{"compound": "orthorhombic Nb2Zr2CN3", "space_group": "Cmmm, #65", "method": "HSEsol", "density of states within about 0.2 eV of the Fermi level [states/eV per atom]": 0.268}